DFT results

1. Ag3W (Fm-3m): revPBE calculated band gap 0.00 eV
2. ordered WSe1.75Te0.25 (P3m1, no. 156), neutral missing W atom (site 1 of 4), simulation box of 36 atoms: r2SCAN+rVV10 mean outward shift of the defect site's first shell of neighbours -0.044 Å, largest shift of a host atom 0.200 Å
3. AlInSe3 (R3c, no. 161), (11-20) facet, 6.6 Å thick: PBEsol calculated smallest direct gap 0.740 eV
4. NaGaSiGeO6 (C2): PBEsol volume 11.0 Å³/atom